{"compound": "Bi2Sr3", "space_group": "#167", "system": "Se at the Bi position (Se_Bi), substitution level 1/12", "method": "DFT-PBEsol", "remark": "doubtful: the moment doesn't fit the electron count, so bands are partly filled on this k-mesh", "theoretical widest gap near the Fermi level [eV]": 0.280, "theoretical gap between filled and empty levels [eV]": 0.000}
{"compound": "SnSi3CGe3", "space_group": "#25", "system": "P at the C position (P_C), substitution level 1/4", "method": "PET-MAD-S 1.6 (machine-learned potential)", "substitution energy [eV]": -1.76}
{"compound": "Hf5S6Se2Te2", "space_group": "#8", "system": "neutral Hf interstitial (Hf_i), 30-atom supercell, referenced to the pure elements", "method": "MS0", "remark": "doubtful: it includes the strain energy of another functional's geometry", "formation energy [eV]": -0.44}
{"compound": "Ag2CuSnS4", "space_group": "I-4", "system": "In substituting for Sn, 1 in 4", "method": "AM05", "density of states within about 0.4 eV of the Fermi level [states/eV per atom]": 0.585}
{"compound": "IrTaSi(110) surface", "space_group": "#62", "system": "6.5 Å thick film", "method": "v2-sregTM", "density of states within about 0.2 eV of the Fermi level [states/eV per atom]": 0.618}
{"compound": "BiSnAu2", "space_group": "#59", "method": "DFT-PBEsol", "volume [Å³ per atom]": 23.8}
{"compound": "Ga8N", "space_group": "#139", "method": "SevenNet-0 (machine-learned potential)", "highest zone-centre vibration of the computed cell [cm⁻¹]": 175.4}
{"compound": "GaAgAu2Ba(100) surface", "space_group": "#119", "system": "6.7 Å thick film", "method": "PET-OMAD-S (machine-learned potential)", "surface energy [J/m²]": 0.73}
{"compound": "Mo8Ti(110) surface", "space_group": "#139", "system": "13.3 Å thick film", "method": "DFT-r2SCAN", "work function [eV]": 4.55}
{"compound": "Pd5CuSn2", "space_group": "Pbam", "system": "neutral Cu vacancy, 32-atom cell, from the pure elements", "method": "DFT (LDA)", "remark": "doubtful: it includes the strain energy of another functional's geometry", "formation energy [eV]": 0.92}
{"compound": "NbZrHf6N8", "space_group": "#156", "method": "DFT-HSE06", "density of states within about 0.4 eV of the Fermi level [states/eV per atom]": 0.190}
{"compound": "chalcopyrite MgSiP2", "space_group": "I-42d", "system": "Re substituting for Mg, 6.25% Re", "method": "DFT-PBEsol", "net spin moment of the cell [μB]": 1, "largest spin moment on one atom [μB]": 0.293}
{"compound": "Ti2HfGe2(101) surface", "space_group": "#127", "system": "12.2 Å thick film", "method": "DFT-HSE06", "work function [eV]": 3.80}
{"compound": "AuBa2P", "space_group": "#166", "system": "neutral interstitial H atom (H_i), 28-atom supercell, referenced to the pure elements", "method": "PET-OMat-S (machine-learned potential)", "formation energy [eV]": -0.20}
{"compound": "Ni8Mo(100) surface", "space_group": "#139", "system": "14.9 Å thick film", "method": "DFT-PBEsol", "mean distance to the nearest neighbour [Å]": 2.437, "distance between the film's outermost nuclei [Å]": 13.50, "shortest distance between two atoms [Å]": 2.353}
{"compound": "rock-salt SnAs", "space_group": "Fm-3m", "system": "(110) surface, 16.2 Å film", "method": "DFT-r2SCAN", "surface energy [J/m²]": 0.54}
{"compound": "Al2InAs3", "space_group": "#1", "system": "P at the As position (P_As) (site 6 of 6), substitution level 1/12", "method": "TPSS", "remark": "doubtful: it includes the strain energy of another functional's geometry", "substitution energy [eV]": -0.17}
{"compound": "UB2C", "space_group": "#51", "method": "DFT-PBEsol", "volume [Å³ per atom]": 10.5}
{"compound": "double perovskite IrLa2NaO6", "method": "DFT-HSE06", "theoretical widest gap near the Fermi level [eV]": 2.368, "largest spin moment on one atom [μB]": 1.045}
{"compound": "CoNiB", "space_group": "Fdd2", "system": "(010) surface, 4.6 Å film", "method": "DFT-HSE06", "density of states within about 0.2 eV of the Fermi level [states/eV per atom]": 0.239, "spin polarisation near the Fermi level [%]": -0.54, "largest spin moment on one atom [μB]": 1.532}
{"compound": "Sn2CaK2S4", "space_group": "#12", "method": "DFT-HSE06", "lattice constant a [Å]": 16.25, "lattice constant b [Å]": 4.062, "lattice constant c [Å]": 10.70}
{"compound": "B2 PdCa", "system": "neutral interstitial N atom (N_i), simulation box of 32 atoms", "method": "DFT-HSE06", "density of states within about 0.4 eV of the Fermi level [states/eV per atom]": 0.293}
{"compound": "NbCo2Ge2", "space_group": "#139", "method": "DFT-HSE06", "bulk modulus [GPa]": 204}
{"compound": "ZnAu8Hf2(001) surface", "space_group": "#71", "system": "19.0 Å thick film", "method": "DFT-PBEsol", "work function [eV]": 4.27}
{"compound": "La3Pt4Zn4", "space_group": "C2/m", "method": "r2SCAN+SOC", "density of states within about 0.4 eV of the Fermi level [states/eV per atom]": 0.492}
{"compound": "ZnPd5Pt4(110) surface", "space_group": "#47", "system": "9.0 Å thick film", "method": "HISS", "density of states within about 0.2 eV of the Fermi level [states/eV per atom]": 0.706}
{"compound": "IrFeCaP2", "space_group": "#119", "system": "Sb at the P position (Sb_P), substitution level 1/10", "method": "DFT-PBEsol", "remark": "doubtful: it relaxed to a cell whose proportions differ from the given one's by over 8%", "substitution energy [eV]": 2.00}
{"compound": "Cu2ZnI4", "space_group": "I-42m", "system": "(101) surface, 21.3 Å film", "method": "DFT-HSE06", "ionization energy [eV]": 6.21}
{"compound": "AlGeP", "space_group": "P3m1", "method": "DFT-HSE06", "theoretical widest gap near the Fermi level [eV]": 1.335, "theoretical gap between filled and empty levels [eV]": 1.335}
{"compound": "Co4Ba4SiGe3", "space_group": "#107", "method": "DFT-PBEsol", "density of states within about 0.4 eV of the Fermi level [states/eV per atom]": 0.781, "energy of mixing from BaCoSi and BaCoGe in the P4/nmm structure [meV/atom]": -0.007}
{"compound": "Zr2O", "space_group": "P-31m", "system": "neutral H interstitial, 27-atom cell", "method": "DFT-HSE06", "density of states within about 0.4 eV of the Fermi level [states/eV per atom]": 0.259}
{"compound": "Mo2Nb2O11", "space_group": "#166", "system": "freestanding sheet, 2-layer", "method": "DFT-PBEsol", "theoretical band gap [eV]": 2.21}